Relaxed structures from a DFT study of an adlayer of atomic F on Al/Cu-terminated η2-CuAl(001) (axes b < c < a)

They can include metastable forms and reference structures, such as a clean host or a free molecule. Learned potentials proposed many of the starting structures, and made any amorphous part.

A slab (Al60Cu55F10), relaxed in rev-vdW-DF2 with the first 80 atoms held:
125
Lattice="11.861 0 0 -5.7262 10.3872 0 0 0 27.5" pbc="T T F"
Al 3.222 1.439 6
Cu 5.719 1.651 6.026
Al -0.295 3.516 6
Cu 2.202 3.728 6.026
Al 8.048 5.594 6
Cu -1.315 5.806 6.026
Al 4.531 7.671 6
Cu 7.028 7.883 6.026
Al 1.013 9.749 6
Cu 3.511 9.961 6.026
Al 8.217 1.863 6.053
Al 4.699 3.94 6.053
Al 1.182 6.018 6.053
Al -2.335 8.095 6.053
Al 6.008 10.173 6.053
Cu 1.074 1.818 7.314
Cu 9.417 3.895 7.314
Cu 5.9 5.973 7.314
Cu 2.382 8.05 7.314
Cu -1.135 10.128 7.314
Cu 10.333 1.429 7.399
Cu 6.815 3.507 7.399
Cu 3.298 5.584 7.399
Cu -0.219 7.662 7.399
Cu -3.737 9.739 7.399
Al 5.745 1.694 8.638
Al 2.228 3.772 8.638
Al -1.29 5.849 8.638
Al 7.054 7.926 8.638
Al 3.536 10.004 8.638
Al 2.954 0.985 8.86
Al -0.563 3.063 8.86
Al 7.78 5.14 8.86
Al 4.263 7.217 8.86
Al 0.745 9.295 8.86
Al 0.163 0.276 9.083
Al 8.507 2.353 9.083
Al 4.989 4.431 9.083
Al 1.472 6.508 9.083
Al -2.046 8.586 9.083
Cu 7.436 0.541 10.321
Cu 3.919 2.618 10.321
Cu 0.401 4.696 10.321
Cu -3.116 6.773 10.321
Cu 5.227 8.851 10.321
Cu 4.834 0.152 10.406
Cu 1.317 2.229 10.406
Cu -2.201 4.307 10.406
Cu 6.143 6.384 10.406
Cu 2.625 8.462 10.406
Al 9.552 0.107 11.668
Cu 0.189 0.319 11.694
Al 2.686 0.531 11.72
Al 6.035 2.185 11.668
Cu 8.532 2.397 11.694
Al -0.832 2.608 11.72
Al 2.517 4.262 11.668
Cu 5.015 4.474 11.694
Al 7.512 4.686 11.72
Al -1 6.34 11.668
Cu 1.497 6.551 11.694
Al 3.995 6.763 11.72
Al -4.518 8.417 11.668
Cu -2.02 8.629 11.694
Al 0.477 8.841 11.72
Cu 7.404 0.486 12.982
Cu 3.886 2.564 12.982
Cu 0.369 4.641 12.982
Cu -3.148 6.718 12.982
Cu 5.195 8.796 12.982
Cu 4.802 0.097 13.067
Cu 1.284 2.175 13.067
Cu -2.233 4.252 13.067
Cu 6.111 6.33 13.067
Cu 2.593 8.407 13.067
Al 0.214 0.362 14.305
Al 8.557 2.44 14.305
Al 5.04 4.517 14.305
Al 1.523 6.595 14.305
Al -1.995 8.672 14.305
Al 2.244 3.82 14.548
Al 7.065 7.994 14.522
Al 3.579 10.039 14.548
Al 7.755 5.166 14.638
Al 2.964 0.998 14.724
Al 5.718 1.643 14.661
Al -0.555 3.085 14.711
Al -1.313 5.814 14.657
Al 4.272 7.225 14.691
Al 0.76 9.312 14.723
Cu 6.757 3.366 15.947
Cu 7.706 0.923 16.015
Cu 3.226 5.416 16.036
Cu -2.935 7.195 16.028
Cu -0.334 7.519 16.015
Cu -3.834 9.579 16.05
Cu 10.265 1.26 16.072
Cu 4.141 2.993 16.067
Cu 0.641 5.107 16.109
Cu 5.44 9.209 16.102
Cu 7.97 5.229 17.069
Cu 2.925 1.137 17.156
Cu -0.41 3.16 17.157
Al 1.819 7.197 17.193
Cu 4.287 7.3 17.186
Cu 0.833 9.465 17.165
Al 8.949 2.986 17.344
Al 5.356 4.968 17.379
Al 6.727 7.415 17.375
Al 0.464 0.817 17.536
Al 3.383 9.668 17.544
Al 2.067 3.477 17.577
Al -1.527 5.859 17.772
Al 6.306 2.322 18.089
Al -2.801 8.777 18.207
F 5.778 0.791 18.57
F 7.939 2.494 18.845
F 5.489 3.748 18.847
F -1.762 7.437 18.809
F -4.326 8.069 18.895
F -0.781 4.962 19.005
F 0.263 0.287 19.112
F 2.504 4.126 19.065
F -2.309 10.138 19.062
F 3.357 10.188 19.134

A slab (Al60Cu55F10), relaxed in rev-vdW-DF2 with the first 80 atoms held:
125
Lattice="11.861 0 0 -5.7262 10.3872 0 0 0 27.5" pbc="T T F"
Al 3.222 1.439 6
Cu 5.719 1.651 6.026
Al -0.295 3.516 6
Cu 2.202 3.728 6.026
Al 8.048 5.594 6
Cu -1.315 5.806 6.026
Al 4.531 7.671 6
Cu 7.028 7.883 6.026
Al 1.013 9.749 6
Cu 3.511 9.961 6.026
Al 8.217 1.863 6.053
Al 4.699 3.94 6.053
Al 1.182 6.018 6.053
Al -2.335 8.095 6.053
Al 6.008 10.173 6.053
Cu 1.074 1.818 7.314
Cu 9.417 3.895 7.314
Cu 5.9 5.973 7.314
Cu 2.382 8.05 7.314
Cu -1.135 10.128 7.314
Cu 10.333 1.429 7.399
Cu 6.815 3.507 7.399
Cu 3.298 5.584 7.399
Cu -0.219 7.662 7.399
Cu -3.737 9.739 7.399
Al 5.745 1.694 8.638
Al 2.228 3.772 8.638
Al -1.29 5.849 8.638
Al 7.054 7.926 8.638
Al 3.536 10.004 8.638
Al 2.954 0.985 8.86
Al -0.563 3.063 8.86
Al 7.78 5.14 8.86
Al 4.263 7.217 8.86
Al 0.745 9.295 8.86
Al 0.163 0.276 9.083
Al 8.507 2.353 9.083
Al 4.989 4.431 9.083
Al 1.472 6.508 9.083
Al -2.046 8.586 9.083
Cu 7.436 0.541 10.321
Cu 3.919 2.618 10.321
Cu 0.401 4.696 10.321
Cu -3.116 6.773 10.321
Cu 5.227 8.851 10.321
Cu 4.834 0.152 10.406
Cu 1.317 2.229 10.406
Cu -2.201 4.307 10.406
Cu 6.143 6.384 10.406
Cu 2.625 8.462 10.406
Al 9.552 0.107 11.668
Cu 0.189 0.319 11.694
Al 2.686 0.531 11.72
Al 6.035 2.185 11.668
Cu 8.532 2.397 11.694
Al -0.832 2.608 11.72
Al 2.517 4.262 11.668
Cu 5.015 4.474 11.694
Al 7.512 4.686 11.72
Al -1 6.34 11.668
Cu 1.497 6.551 11.694
Al 3.995 6.763 11.72
Al -4.518 8.417 11.668
Cu -2.02 8.629 11.694
Al 0.477 8.841 11.72
Cu 7.404 0.486 12.982
Cu 3.886 2.564 12.982
Cu 0.369 4.641 12.982
Cu -3.148 6.718 12.982
Cu 5.195 8.796 12.982
Cu 4.802 0.097 13.067
Cu 1.284 2.175 13.067
Cu -2.233 4.252 13.067
Cu 6.111 6.33 13.067
Cu 2.593 8.407 13.067
Al 0.214 0.362 14.305
Al 8.557 2.44 14.305
Al 5.04 4.517 14.305
Al 1.523 6.595 14.305
Al -1.995 8.672 14.305
Al 2.213 3.832 14.567
Al 7.794 5.123 14.597
Al -1.242 5.887 14.551
Al 7.067 7.967 14.552
Al 3.561 10.025 14.596
Al 5.727 1.639 14.669
Al -0.583 3.078 14.662
Al 4.276 7.226 14.693
Al 0.73 9.304 14.684
Al 2.965 1.008 14.75
Cu 4.131 3.04 16.019
Cu 6.744 3.363 15.963
Cu -2.876 7.105 16.018
Cu 7.679 0.926 16.076
Cu 10.229 1.305 16.079
Cu 3.166 5.463 16.076
Cu -0.316 7.525 16.05
Cu -3.731 9.517 16.068
Cu 0.607 5.122 16.18
Cu 5.481 9.272 16.152
Cu 7.761 5.285 16.982
Cu -0.342 3.105 17.084
Cu 1.027 9.308 17.08
Al 0.683 0.905 17.151
Cu 3.165 1.067 17.202
Cu 4.255 7.402 17.165
Al 5.281 5.114 17.345
Al 6.758 7.537 17.407
Al 8.838 2.871 17.533
Al 2.086 3.465 17.54
Al -1.511 5.394 17.549
Al 1.76 7.018 17.611
Al 3.411 9.741 17.64
Al 6.021 2.498 18.088
Al -2.378 8.14 18.185
F 4.971 1.282 18.587
F 9.582 4.096 18.741
F 7.624 2.362 18.89
F 5.411 4.025 18.856
F -1.647 6.628 18.896
F -4.074 7.97 18.887
F 9.537 0.033 19.13
F 2.543 3.664 19.138
F -1.666 9.358 19.055
F 1.403 6.553 19.182

A slab (Al60Cu55F10), relaxed in rev-vdW-DF2 with the first 80 atoms held:
125
Lattice="11.861 0 0 -5.7262 10.3872 0 0 0 27.5" pbc="T T F"
Al 3.222 1.439 6
Cu 5.719 1.651 6.026
Al -0.295 3.516 6
Cu 2.202 3.728 6.026
Al 8.048 5.594 6
Cu -1.315 5.806 6.026
Al 4.531 7.671 6
Cu 7.028 7.883 6.026
Al 1.013 9.749 6
Cu 3.511 9.961 6.026
Al 8.217 1.863 6.053
Al 4.699 3.94 6.053
Al 1.182 6.018 6.053
Al -2.335 8.095 6.053
Al 6.008 10.173 6.053
Cu 1.074 1.818 7.314
Cu 9.417 3.895 7.314
Cu 5.9 5.973 7.314
Cu 2.382 8.05 7.314
Cu -1.135 10.128 7.314
Cu 10.333 1.429 7.399
Cu 6.815 3.507 7.399
Cu 3.298 5.584 7.399
Cu -0.219 7.662 7.399
Cu -3.737 9.739 7.399
Al 5.745 1.694 8.638
Al 2.228 3.772 8.638
Al -1.29 5.849 8.638
Al 7.054 7.926 8.638
Al 3.536 10.004 8.638
Al 2.954 0.985 8.86
Al -0.563 3.063 8.86
Al 7.78 5.14 8.86
Al 4.263 7.217 8.86
Al 0.745 9.295 8.86
Al 0.163 0.276 9.083
Al 8.507 2.353 9.083
Al 4.989 4.431 9.083
Al 1.472 6.508 9.083
Al -2.046 8.586 9.083
Cu 7.436 0.541 10.321
Cu 3.919 2.618 10.321
Cu 0.401 4.696 10.321
Cu -3.116 6.773 10.321
Cu 5.227 8.851 10.321
Cu 4.834 0.152 10.406
Cu 1.317 2.229 10.406
Cu -2.201 4.307 10.406
Cu 6.143 6.384 10.406
Cu 2.625 8.462 10.406
Al 9.552 0.107 11.668
Cu 0.189 0.319 11.694
Al 2.686 0.531 11.72
Al 6.035 2.185 11.668
Cu 8.532 2.397 11.694
Al -0.832 2.608 11.72
Al 2.517 4.262 11.668
Cu 5.015 4.474 11.694
Al 7.512 4.686 11.72
Al -1 6.34 11.668
Cu 1.497 6.551 11.694
Al 3.995 6.763 11.72
Al -4.518 8.417 11.668
Cu -2.02 8.629 11.694
Al 0.477 8.841 11.72
Cu 7.404 0.486 12.982
Cu 3.886 2.564 12.982
Cu 0.369 4.641 12.982
Cu -3.148 6.718 12.982
Cu 5.195 8.796 12.982
Cu 4.802 0.097 13.067
Cu 1.284 2.175 13.067
Cu -2.233 4.252 13.067
Cu 6.111 6.33 13.067
Cu 2.593 8.407 13.067
Al 0.214 0.362 14.305
Al 8.557 2.44 14.305
Al 5.04 4.517 14.305
Al 1.523 6.595 14.305
Al -1.995 8.672 14.305
Al 7.071 7.978 14.513
Al 3.591 10.075 14.494
Al 2.249 3.827 14.551
Al 7.761 5.16 14.632
Al -1.288 5.837 14.634
Al 2.96 0.998 14.724
Al 5.717 1.636 14.662
Al -0.553 3.087 14.722
Al 4.251 7.235 14.7
Al 0.772 9.303 14.727
Cu 7.695 0.939 16.034
Cu 6.744 3.365 15.95
Cu -2.912 7.177 16.024
Cu -0.296 7.509 16.046
Cu -3.841 9.565 16.029
Cu 10.268 1.251 16.082
Cu 4.14 2.987 16.065
Cu 0.637 5.095 16.111
Cu 3.194 5.429 16.071
Cu 5.455 9.191 16.063
Cu 7.961 5.226 17.052
Cu 2.939 1.096 17.155
Cu -0.381 3.126 17.169
Cu 4.287 7.297 17.193
Cu 0.843 9.437 17.167
Al 8.962 2.998 17.302
Al 3.3 9.566 17.264
Al 5.339 4.982 17.379
Al 6.74 7.419 17.36
Al 0.468 0.776 17.542
Al 1.744 7.053 17.549
Al 2.083 3.442 17.571
Al -1.475 5.75 17.75
Al 6.337 2.376 18.127
Al -2.678 8.59 18.138
F 5.795 0.886 18.677
F 8.002 2.5 18.842
F 5.536 3.815 18.87
F -1.725 7.244 18.863
F -4.262 8.053 18.863
F -2.181 10.004 18.904
F -0.946 4.652 18.954
F 0.084 0.227 19.084
F 2.585 3.888 19.106
F 1.392 6.758 19.159

A slab (Al60Cu55F10), relaxed in rev-vdW-DF2 with the first 80 atoms held:
125
Lattice="11.861 0 0 -5.7262 10.3872 0 0 0 27.5" pbc="T T F"
Al 3.222 1.439 6
Cu 5.719 1.651 6.026
Al -0.295 3.516 6
Cu 2.202 3.728 6.026
Al 8.048 5.594 6
Cu -1.315 5.806 6.026
Al 4.531 7.671 6
Cu 7.028 7.883 6.026
Al 1.013 9.749 6
Cu 3.511 9.961 6.026
Al 8.217 1.863 6.053
Al 4.699 3.94 6.053
Al 1.182 6.018 6.053
Al -2.335 8.095 6.053
Al 6.008 10.173 6.053
Cu 1.074 1.818 7.314
Cu 9.417 3.895 7.314
Cu 5.9 5.973 7.314
Cu 2.382 8.05 7.314
Cu -1.135 10.128 7.314
Cu 10.333 1.429 7.399
Cu 6.815 3.507 7.399
Cu 3.298 5.584 7.399
Cu -0.219 7.662 7.399
Cu -3.737 9.739 7.399
Al 5.745 1.694 8.638
Al 2.228 3.772 8.638
Al -1.29 5.849 8.638
Al 7.054 7.926 8.638
Al 3.536 10.004 8.638
Al 2.954 0.985 8.86
Al -0.563 3.063 8.86
Al 7.78 5.14 8.86
Al 4.263 7.217 8.86
Al 0.745 9.295 8.86
Al 0.163 0.276 9.083
Al 8.507 2.353 9.083
Al 4.989 4.431 9.083
Al 1.472 6.508 9.083
Al -2.046 8.586 9.083
Cu 7.436 0.541 10.321
Cu 3.919 2.618 10.321
Cu 0.401 4.696 10.321
Cu -3.116 6.773 10.321
Cu 5.227 8.851 10.321
Cu 4.834 0.152 10.406
Cu 1.317 2.229 10.406
Cu -2.201 4.307 10.406
Cu 6.143 6.384 10.406
Cu 2.625 8.462 10.406
Al 9.552 0.107 11.668
Cu 0.189 0.319 11.694
Al 2.686 0.531 11.72
Al 6.035 2.185 11.668
Cu 8.532 2.397 11.694
Al -0.832 2.608 11.72
Al 2.517 4.262 11.668
Cu 5.015 4.474 11.694
Al 7.512 4.686 11.72
Al -1 6.34 11.668
Cu 1.497 6.551 11.694
Al 3.995 6.763 11.72
Al -4.518 8.417 11.668
Cu -2.02 8.629 11.694
Al 0.477 8.841 11.72
Cu 7.404 0.486 12.982
Cu 3.886 2.564 12.982
Cu 0.369 4.641 12.982
Cu -3.148 6.718 12.982
Cu 5.195 8.796 12.982
Cu 4.802 0.097 13.067
Cu 1.284 2.175 13.067
Cu -2.233 4.252 13.067
Cu 6.111 6.33 13.067
Cu 2.593 8.407 13.067
Al 0.214 0.362 14.305
Al 8.557 2.44 14.305
Al 5.04 4.517 14.305
Al 1.523 6.595 14.305
Al -1.995 8.672 14.305
Al 7.049 7.957 14.536
Al 2.231 3.827 14.571
Al 7.801 5.118 14.601
Al -1.251 5.877 14.565
Al 3.551 10.038 14.593
Al 2.974 1.011 14.744
Al 5.737 1.646 14.678
Al -0.573 3.085 14.664
Al 4.266 7.226 14.695
Al 0.741 9.32 14.688
Cu 6.766 3.367 15.993
Cu -2.888 7.138 16.004
Cu -0.295 7.54 16.023
Cu -3.797 9.536 16.002
Cu 7.692 0.953 16.1
Cu 10.226 1.326 16.071
Cu 4.163 3.01 16.084
Cu 3.178 5.448 16.084
Cu 5.443 9.268 16.131
Cu 0.633 5.124 16.175
Cu 7.732 5.344 16.978
Al 0.632 0.905 17.144
Cu -0.324 3.126 17.085
Cu 0.999 9.354 17.093
Cu 3.109 1.04 17.191
Cu 4.243 7.383 17.171
Al 5.273 5.071 17.382
Al 6.714 7.557 17.405
Al 8.968 3.053 17.458
Al 2.119 3.437 17.567
Al -1.374 5.697 17.575
Al 1.761 7.047 17.595
Al 3.4 9.734 17.639
Al -2.508 8.373 18.079
Al 6.244 2.502 18.201
F -2.161 4.432 18.65
F -1.975 9.82 18.748
F 5.568 1.172 18.921
F 7.917 2.578 18.9
F 5.491 4.003 18.902
F -1.636 7.001 18.882
F -4.14 8.086 18.873
F 1.289 6.569 19.139
F 3.844 10.357 19.137
F 2.523 3.732 19.165

A slab (Al60Cu55F13), relaxed in rev-vdW-DF2 with the first 80 atoms held:
128
Lattice="11.861 0 0 -5.7262 10.3872 0 0 0 27.5" pbc="T T F"
Al 3.222 1.439 6
Cu 5.719 1.651 6.026
Al -0.295 3.516 6
Cu 2.202 3.728 6.026
Al 8.048 5.594 6
Cu -1.315 5.806 6.026
Al 4.531 7.671 6
Cu 7.028 7.883 6.026
Al 1.013 9.749 6
Cu 3.511 9.961 6.026
Al 8.217 1.863 6.053
Al 4.699 3.94 6.053
Al 1.182 6.018 6.053
Al -2.335 8.095 6.053
Al 6.008 10.173 6.053
Cu 1.074 1.818 7.314
Cu 9.417 3.895 7.314
Cu 5.9 5.973 7.314
Cu 2.382 8.05 7.314
Cu -1.135 10.128 7.314
Cu 10.333 1.429 7.399
Cu 6.815 3.507 7.399
Cu 3.298 5.584 7.399
Cu -0.219 7.662 7.399
Cu -3.737 9.739 7.399
Al 5.745 1.694 8.638
Al 2.228 3.772 8.638
Al -1.29 5.849 8.638
Al 7.054 7.926 8.638
Al 3.536 10.004 8.638
Al 2.954 0.985 8.86
Al -0.563 3.063 8.86
Al 7.78 5.14 8.86
Al 4.263 7.217 8.86
Al 0.745 9.295 8.86
Al 0.163 0.276 9.083
Al 8.507 2.353 9.083
Al 4.989 4.431 9.083
Al 1.472 6.508 9.083
Al -2.046 8.586 9.083
Cu 7.436 0.541 10.321
Cu 3.919 2.618 10.321
Cu 0.401 4.696 10.321
Cu -3.116 6.773 10.321
Cu 5.227 8.851 10.321
Cu 4.834 0.152 10.406
Cu 1.317 2.229 10.406
Cu -2.201 4.307 10.406
Cu 6.143 6.384 10.406
Cu 2.625 8.462 10.406
Al 9.552 0.107 11.668
Cu 0.189 0.319 11.694
Al 2.686 0.531 11.72
Al 6.035 2.185 11.668
Cu 8.532 2.397 11.694
Al -0.832 2.608 11.72
Al 2.517 4.262 11.668
Cu 5.015 4.474 11.694
Al 7.512 4.686 11.72
Al -1 6.34 11.668
Cu 1.497 6.551 11.694
Al 3.995 6.763 11.72
Al -4.518 8.417 11.668
Cu -2.02 8.629 11.694
Al 0.477 8.841 11.72
Cu 7.404 0.486 12.982
Cu 3.886 2.564 12.982
Cu 0.369 4.641 12.982
Cu -3.148 6.718 12.982
Cu 5.195 8.796 12.982
Cu 4.802 0.097 13.067
Cu 1.284 2.175 13.067
Cu -2.233 4.252 13.067
Cu 6.111 6.33 13.067
Cu 2.593 8.407 13.067
Al 0.214 0.362 14.305
Al 8.557 2.44 14.305
Al 5.04 4.517 14.305
Al 1.523 6.595 14.305
Al -1.995 8.672 14.305
Al 2.256 3.827 14.524
Al -1.263 5.913 14.503
Al 5.723 1.695 14.608
Al -0.621 3.056 14.624
Al 7.821 5.112 14.648
Al 7.09 7.935 14.601
Al 3.524 9.981 14.647
Al 2.968 1.006 14.706
Al 0.744 9.338 14.742
Al 4.277 7.243 14.759
Cu 7.623 0.952 15.996
Cu 6.72 3.372 16.004
Cu 0.572 5.034 15.993
Cu -0.278 7.498 16.002
Cu 10.221 1.25 16.084
Cu 4.144 3.029 16.064
Cu 3.137 5.474 16.079
Cu -2.835 7.113 16.134
Cu 5.482 9.26 16.097
Cu -3.726 9.556 16.085
Cu -0.291 3.021 16.985
Cu 7.583 5.428 17.021
Cu 3.081 1.1 17.166
Cu 4.437 7.336 17.217
Cu 0.972 9.186 17.172
Al 0.624 0.79 17.399
Al 2.09 3.389 17.424
Al 5.211 5.055 17.411
Al -1.578 5.395 17.399
Al -1.679 8.972 17.495
Al 6.942 7.708 17.624
Al 8.844 2.418 17.872
Al 5.759 2.417 18.058
Al 1.176 6.024 18.134
F 2.475 9.968 18.259
Al 4.245 10.091 18.43
F 9.445 4.041 18.458
F 4.985 1.038 18.672
F -0.511 5.83 18.835
F 11.724 0.193 18.917
F 7.336 2.413 18.935
F 5.139 3.908 18.909
F 1.927 4.537 18.904
F 1.803 7.376 18.884
F 4.393 8.529 19.119
F -1.584 8.712 19.139
F 9.591 1.368 19.169
F 7.323 8.096 19.202

A slab (Al60Cu55F13), relaxed in rev-vdW-DF2 with the first 80 atoms held:
128
Lattice="11.861 0 0 -5.7262 10.3872 0 0 0 27.5" pbc="T T F"
Al 3.222 1.439 6
Cu 5.719 1.651 6.026
Al -0.295 3.516 6
Cu 2.202 3.728 6.026
Al 8.048 5.594 6
Cu -1.315 5.806 6.026
Al 4.531 7.671 6
Cu 7.028 7.883 6.026
Al 1.013 9.749 6
Cu 3.511 9.961 6.026
Al 8.217 1.863 6.053
Al 4.699 3.94 6.053
Al 1.182 6.018 6.053
Al -2.335 8.095 6.053
Al 6.008 10.173 6.053
Cu 1.074 1.818 7.314
Cu 9.417 3.895 7.314
Cu 5.9 5.973 7.314
Cu 2.382 8.05 7.314
Cu -1.135 10.128 7.314
Cu 10.333 1.429 7.399
Cu 6.815 3.507 7.399
Cu 3.298 5.584 7.399
Cu -0.219 7.662 7.399
Cu -3.737 9.739 7.399
Al 5.745 1.694 8.638
Al 2.228 3.772 8.638
Al -1.29 5.849 8.638
Al 7.054 7.926 8.638
Al 3.536 10.004 8.638
Al 2.954 0.985 8.86
Al -0.563 3.063 8.86
Al 7.78 5.14 8.86
Al 4.263 7.217 8.86
Al 0.745 9.295 8.86
Al 0.163 0.276 9.083
Al 8.507 2.353 9.083
Al 4.989 4.431 9.083
Al 1.472 6.508 9.083
Al -2.046 8.586 9.083
Cu 7.436 0.541 10.321
Cu 3.919 2.618 10.321
Cu 0.401 4.696 10.321
Cu -3.116 6.773 10.321
Cu 5.227 8.851 10.321
Cu 4.834 0.152 10.406
Cu 1.317 2.229 10.406
Cu -2.201 4.307 10.406
Cu 6.143 6.384 10.406
Cu 2.625 8.462 10.406
Al 9.552 0.107 11.668
Cu 0.189 0.319 11.694
Al 2.686 0.531 11.72
Al 6.035 2.185 11.668
Cu 8.532 2.397 11.694
Al -0.832 2.608 11.72
Al 2.517 4.262 11.668
Cu 5.015 4.474 11.694
Al 7.512 4.686 11.72
Al -1 6.34 11.668
Cu 1.497 6.551 11.694
Al 3.995 6.763 11.72
Al -4.518 8.417 11.668
Cu -2.02 8.629 11.694
Al 0.477 8.841 11.72
Cu 7.404 0.486 12.982
Cu 3.886 2.564 12.982
Cu 0.369 4.641 12.982
Cu -3.148 6.718 12.982
Cu 5.195 8.796 12.982
Cu 4.802 0.097 13.067
Cu 1.284 2.175 13.067
Cu -2.233 4.252 13.067
Cu 6.111 6.33 13.067
Cu 2.593 8.407 13.067
Al 0.214 0.362 14.305
Al 8.557 2.44 14.305
Al 5.04 4.517 14.305
Al 1.523 6.595 14.305
Al -1.995 8.672 14.305
Al 3.526 10.106 14.524
Al 5.761 1.665 14.626
Al 2.262 3.756 14.627
Al -1.272 5.823 14.604
Al 6.999 7.901 14.627
Al 3.024 0.965 14.725
Al -0.548 3.088 14.712
Al 4.245 7.261 14.673
Al 0.732 9.302 14.713
Al 7.845 5.152 14.755
Cu -2.948 7.124 15.902
Cu 6.775 3.379 15.96
Cu 3.283 5.477 16.003
Cu -0.34 7.472 16.024
Cu 5.319 9.253 15.958
Cu -3.841 9.582 16.003
Cu 7.657 0.921 16.102
Cu 10.257 1.327 16.086
Cu 4.231 2.982 16.108
Cu 0.669 5.061 16.129
Cu 6.013 5.818 16.412
Cu 2.439 1.462 17.023
Cu 0.171 2.826 17.086
Cu 4.311 7.394 17.194
Cu 0.751 9.4 17.155
Al 8.947 3.001 17.299
Al 1.812 7.141 17.365
Al 0.298 0.461 17.557
Al 2.363 3.789 17.606
Al 3.266 9.677 17.555
Al 6.687 8.061 17.746
F -2.105 4.483 17.873
Al -2.042 8.004 17.994
Al 6.258 2.85 18.24
Al -0.395 5.265 18.418
F -1.33 9.407 18.594
F 7.994 2.793 18.845
F -3.698 7.741 18.782
Al 4.58 5.67 18.884
F 1.109 6.377 18.862
F 6.414 9.583 18.857
F 5.457 1.6 18.987
F -1.403 6.645 19.001
F 3.654 10.36 19.046
F 3.175 4.5 19.075
F 5.772 4.33 19.154
F -0.171 4.154 19.654
F 4.651 6.519 20.31

A slab (Al60Cu55F13), relaxed in rev-vdW-DF2 with the first 80 atoms held:
128
Lattice="11.861 0 0 -5.7262 10.3872 0 0 0 27.5" pbc="T T F"
Al 3.222 1.439 6
Cu 5.719 1.651 6.026
Al -0.295 3.516 6
Cu 2.202 3.728 6.026
Al 8.048 5.594 6
Cu -1.315 5.806 6.026
Al 4.531 7.671 6
Cu 7.028 7.883 6.026
Al 1.013 9.749 6
Cu 3.511 9.961 6.026
Al 8.217 1.863 6.053
Al 4.699 3.94 6.053
Al 1.182 6.018 6.053
Al -2.335 8.095 6.053
Al 6.008 10.173 6.053
Cu 1.074 1.818 7.314
Cu 9.417 3.895 7.314
Cu 5.9 5.973 7.314
Cu 2.382 8.05 7.314
Cu -1.135 10.128 7.314
Cu 10.333 1.429 7.399
Cu 6.815 3.507 7.399
Cu 3.298 5.584 7.399
Cu -0.219 7.662 7.399
Cu -3.737 9.739 7.399
Al 5.745 1.694 8.638
Al 2.228 3.772 8.638
Al -1.29 5.849 8.638
Al 7.054 7.926 8.638
Al 3.536 10.004 8.638
Al 2.954 0.985 8.86
Al -0.563 3.063 8.86
Al 7.78 5.14 8.86
Al 4.263 7.217 8.86
Al 0.745 9.295 8.86
Al 0.163 0.276 9.083
Al 8.507 2.353 9.083
Al 4.989 4.431 9.083
Al 1.472 6.508 9.083
Al -2.046 8.586 9.083
Cu 7.436 0.541 10.321
Cu 3.919 2.618 10.321
Cu 0.401 4.696 10.321
Cu -3.116 6.773 10.321
Cu 5.227 8.851 10.321
Cu 4.834 0.152 10.406
Cu 1.317 2.229 10.406
Cu -2.201 4.307 10.406
Cu 6.143 6.384 10.406
Cu 2.625 8.462 10.406
Al 9.552 0.107 11.668
Cu 0.189 0.319 11.694
Al 2.686 0.531 11.72
Al 6.035 2.185 11.668
Cu 8.532 2.397 11.694
Al -0.832 2.608 11.72
Al 2.517 4.262 11.668
Cu 5.015 4.474 11.694
Al 7.512 4.686 11.72
Al -1 6.34 11.668
Cu 1.497 6.551 11.694
Al 3.995 6.763 11.72
Al -4.518 8.417 11.668
Cu -2.02 8.629 11.694
Al 0.477 8.841 11.72
Cu 7.404 0.486 12.982
Cu 3.886 2.564 12.982
Cu 0.369 4.641 12.982
Cu -3.148 6.718 12.982
Cu 5.195 8.796 12.982
Cu 4.802 0.097 13.067
Cu 1.284 2.175 13.067
Cu -2.233 4.252 13.067
Cu 6.111 6.33 13.067
Cu 2.593 8.407 13.067
Al 0.214 0.362 14.305
Al 8.557 2.44 14.305
Al 5.04 4.517 14.305
Al 1.523 6.595 14.305
Al -1.995 8.672 14.305
Al 5.797 1.776 14.476
Al -1.244 5.922 14.497
Al -0.651 3.088 14.606
Al 2.254 3.782 14.598
Al 7.086 7.936 14.619
Al 3.51 10 14.633
Al 7.844 5.128 14.714
Al 0.816 9.303 14.719
Al 2.883 1.097 14.761
Al 4.275 7.231 14.752
Cu 4.726 0.077 16.023
Cu 7.594 0.986 16.041
Cu 10.259 1.247 16.001
Cu 4.165 2.873 16.034
Cu 6.696 3.396 16.017
Cu 0.61 5.028 15.988
Cu 3.143 5.484 16.116
Cu -2.829 7.012 16.134
Cu -0.277 7.505 16.061
Cu 5.427 9.257 16.105
Cu -3.595 9.59 16.07
Cu 0.007 2.822 16.857
Cu 7.223 5.64 17.035
Cu 4.91 7.059 17.134
Al -1.466 5.357 17.331
Cu 0.861 9.345 17.257
Al 5.042 4.693 17.502
Al 7.115 7.997 17.497
Al 1.061 0.761 17.611
Al 2.275 3.223 17.575
Al -1.778 8.754 17.665
Al 9.091 2.257 17.878
Al 6.039 2.213 18.108
F 9.552 3.988 18.242
Al 1.264 5.911 18.177
F 2.689 9.672 18.158
Al 4.426 9.831 18.479
F 2.35 1.687 18.627
F 5.441 0.802 18.81
F -0.455 5.7 18.829
F 0.119 0.057 18.941
F 7.622 2.422 18.958
F 5.215 3.599 19.003
F 1.998 4.423 18.964
F 1.802 7.248 19.002
F 9.779 1.153 19.139
F -2.11 8.623 19.3
F 4.641 8.534 19.53
